Simulation summary

Task: estimate the r2SCAN+rVV10 result for BaHfSe3 in C2/c, no. 15.
Answer: E_form -1.90 eV/atom

Q: What does DFT-r2SCAN give for Y5In in Cmmm, no. 65?
A: The Y 4d orbital occupancy per atom is 2.0, the occupied Y 4d band centre relative to E_F is -1.07 eV, the In 5s orbital occupancy per atom is 1.2, the occupied In 5s band centre relative to E_F is -5.58 eV, the In 5p orbital occupancy per atom is 2.6 and the occupied In 5p band centre relative to E_F is -1.63 eV.